Simulation summary

compound  space group  case  functional  remark  result
adlayer of RuCp on Al-terminated RuAl(100)  -  simulation cell of 1.07 nm² in the surface plane  rev-vdW-DF2  -  surface work function at 0.9 adsorbates/nm² 3.57 eV; mean net charge per adsorbate from Bader analysis, coverage 0.9 per nm² -1.83 e; surface work function at 1.9 adsorbates/nm² 3.73 eV; mean net charge per adsorbate from Bader analysis, coverage 1.9 per nm² -1.81 e; surface work function at 2.8 adsorbates/nm² 3.86 eV; mean net charge per adsorbate from Bader analysis, coverage 2.8 per nm² -1.76 e
vacant O site in amorphous In–Ga–Zn oxide (In:Ga:Zn = 10:1:1)  -  average over sites  HISS  a learned potential made the glass; not checked against measurements  lowest single-step vacancy migration energy, charge state +2 0.58 eV
the reaction MoO(NH2)Cl3* → MoOCl3* + NH2* on Mo/N-terminated β-Mo2N(001)  -  -  RPBE//rev-vdW-DF2  this method puts whole depositions too far uphill  ΔE_r (each adsorbed species calculated separately) 0.01 eV
gas-phase reaction e + AsH2Cl → AsHCl + H⁺ + 2e  -  -  ωB97M-V//ωB97X-D3(BJ)  not checked against measurements  minimum energy thermochemically required for the reaction at 0 K 16.37 eV
hexafluorobutadiene adsorbed on Ir(111), with a quarter layer of O in fcc hollows (2×2)  -  non-dissociative adsorption, θ = 0.98 nm⁻²  rev-vdW-DF2  not checked against measurements; at best metastable, as a reacted form is lower in r2SCAN+rVV10; a bond of the surface opens  energy of adsorption, negative when adsorption is favorable -2.36 eV
amorphous Si2N2O  -  reaction Si-N + HBr → Si-Br + H-N of one molecule with one Si-N bond, at one 1.72 Å bond picked for a low transition state, with the attacked Si bonded to 1 O and 3 N, and the leaving N to 3 Si at angles of 87° and 122° to the bond  transition-state theory on r²SCAN+rVV10  not checked against measurements; a learned potential made the glass; may be several orders of magnitude too high; the highest of 2 saddles; the attacked bond doesn't fully break; no tunnelling or back reaction  log₁₀ k (k in s⁻¹, from the reactant complex, 25 °C) 10.1; common logarithm of the rate per bond in s⁻¹ at sorption equilibrium with 1 bar of gas at 25 °C -6.1
a-SiO2 with a surface OH coverage of 4.1 per nm²  -  reaction [CH3O3S]* + MoCl5 → Cl* + [CH3O3S]MoCl4 at a full inhibitor layer of methanesulfonic acid (bound by MeSO3H + OH* → CH3SO3* + H2O; 3.4 per nm²), lateral cell area: 1.45 nm²  r²SCAN+rVV10  not checked against measurements; a structure isn't fully relaxed; from a constrained structure, not a true saddle; one patch of a glass that a learned potential made; the slab has a lower form  saddle-point energy relative to the isolated reactants 0.39 eV; transition-state energy relative to the adsorbed state 1.17 eV
*CHCHCHC decomposition to *CHCHC + *CH over the Si-terminated (021) facet of ZrSi2 (lattice constants c < a < b)  -  -  optB88-vdW//rev-vdW-DF2  not checked against measurements  ΔE_r (each adsorbed species calculated separately) -0.67 eV
aqueous cleavage of the Ge-Si bond of Ge(OSiH3)(SiH3)2-SiH3 (a cluster model of SiGe under its native oxide) by water  -  in neat water with 3 additional explicit waters, direct route without adduct formation  ωB97M-V/C-PCM//B3LYP-D4  this method missed its lab check  Gibbs energy change ΔG for forming the prereaction complex from the separated reactants at 25 °C 27.9 kJ mol⁻¹; free-energy barrier from the separated reactants for Ge–O bond formation and Ge–Si bond cleavage with hydrogen transfer at 25 °C 171.8 kJ mol⁻¹; free energy of the product complex with respect to the isolated reactants at 25 °C 7.5 kJ mol⁻¹
tetragonal (P42/nmc) Hf0.5Zr0.5O2:Ga with Ga at a cation-site fraction of 6.25% and compensating V_O at an O-site fraction of 1.56%  -  Hf15Zr15Ga2O63 SQS supercell, one configuration, matched to the polar phase's (111) plane at -3% biaxial strain, own lowest-energy orientation  r²SCAN+rVV10  this method missed its lab check; the tetragonal cell is distorted, and is tetragonal only on average  energy relative to the antipolar Pbca film -41.2 meV per formula unit
unimolecular gas-phase decomposition of CoCl2(OH) to CoCl2 + OH  -  -  CCSD(T)//ωB97X-D3(BJ)  not checked against measurements  BDE at 0 K 2.03 eV
MeSH adsorbed on bare NiSi(010), in the setting Pnma, whose b is the shortest axis  -  non-dissociative adsorption, θ = 0.89 nm⁻²  RPBE  not checked against measurements; the thin slab distorts; the surface is metastable, as it has a lower form; at best metastable, as a reacted form is lower in r2SCAN+rVV10  energy of adsorption, negative when adsorption is favorable -0.43 eV
gas-phase dissociation SiF3(hfac)⁻ → SiF3 + hfac⁻  -  hfac: hexafluoroacetylacetonato  ωB97M-V//ωB97X-D3(BJ)  not checked against measurements  ΔE of dissociation at 0 K 3.51 eV
gaseous WCl3(OH)  -  name: trichloro(hydroxo)tungsten  ωB97M-V//ωB97X-D3(BJ)  -  W 5d contribution to the orbital occupied by the extra electron at the optimized anion geometry 70 %; Cl 3p contribution to the orbital occupied by the extra electron at the optimized anion geometry 23 %; fraction of the relaxed anion's excess-electron orbital outside the occupied free-atom shells 4 %; root-mean-square orbital radius r_rms of the excess electron (relaxed anion) 1.7 Å
gaseous OsF4⁺  -  quartet, cation of: osmium tetrafluoride  r²SCAN-D4//ωB97X-D3(BJ)  a ground state's spin is unsure  doublet–quartet electronic energy gap (E_D − E_Q) 0.19 eV
N≡Si3 in place of •C≡Si3 near the {0001} 4H-SiC–SiO2 interface  -  in the 4H-SiC, 0.9 Å away from interface 2 with SiO2, C face (000-1)  HISS  one site in one model; shallow levels aren't counted  equilibrium defect charge for any Fermi-level position in the band gap of 4H-SiC 0.00 e
SiO2/Ir(100) interface with fcc Ir and a thin melt-quenched SiO2 layer  -  38 atoms/nm² layer, averaged over 2 samples, 118 Å² surface cell  PBEsol + SOC + Boltzmann transport  the same calculation in r2SCAN missed its lab check; a learned potential made the layer  degree of diffuse electron scattering, 1 - p (0 when purely specular) 0.722; resistivity increase due to surface scattering times film thickness, per surface, for thick films 5.55 μΩ cm nm
gas-phase dissociation GeMe3(NMe2) → GeMe2(NMe2) + CH3  -  -  PBE0-D3(BJ)//ωB97X-D3(BJ)  not checked against measurements  BDE at 0 K 3.17 eV
unimolecular gas-phase decomposition of MoBr(CO)4 to MoBr(CO)3 + CO  -  -  ωB97M-V//ωB97X-D3(BJ)  not checked against measurements  BDE at 0 K 0.99 eV
isolated slab with 6 metal-atom layers built from bulk P42/nmc HfO2 in the (101) orientation  -  indexed to lattice parameters 3.6, 3.6 and 5.2 Å, clean slab, each 45 Å² surface cell containing 1 O vacancy and 2 Gd on second-cation-layer Hf sites  r²SCAN on r²SCAN+rVV10 geometries  not checked against measurements; the doped film is only metastable  solution energy relative to bixbyite Gd2O3 and monoclinic HfO2 -0.718 eV per Gd; doping-induced shift of the dopant-side vacuum level relative to the far-side vacuum level -1.22 eV
gas-phase dissociative electron attachment e⁻ + Ta(NEt2) → Ta + NEt2⁻  -  -  B2GP-PLYP-D3(BJ)//ωB97X-D3(BJ)  not checked against measurements; spin-contaminated; an atom's spin-orbit lowering may be too small  minimum energy thermochemically required for the reaction at 0 K 2.92 eV
Li2Pd3B (lithium palladium boride)  #212  after r2SCAN structural relaxation  r²SCAN + Boltzmann transport with a constant relaxation time  this method missed its lab check on Hall coefficients for a constant mean free path  ordinary R_H (295 K, B → 0) -17.3 ×10⁻¹⁰ m³/C
isolated neutral H–Cs diatomic system  -  lowest-energy state found, with respect to the isolated atoms  scalar-relativistic CCSD(T)  not checked against measurements  energy relative to the separated atoms at R = 0.7 Å 58.26 eV; energy relative to the separated atoms at R = 0.8 Å 37.91 eV; energy relative to the separated atoms at R = 0.9 Å 25.08 eV; energy relative to the separated atoms at R = 1 Å 16.87 eV; energy relative to the separated atoms at R = 1.1 Å 11.65 eV; energy relative to the separated atoms at R = 1.2 Å 7.981 eV
Sb-doped 3C-SiC (F-43m, 7.6×10²⁰ cm⁻³, 1.56% of Si sites substituted)  -  periodic dopants in charge state q = 0, undoped lattice parameters from r2SCAN, w/o SOC  TASK on r²SCAN geometries  not checked against measurements  Fermi level relative to the conduction band minimum 0.447 eV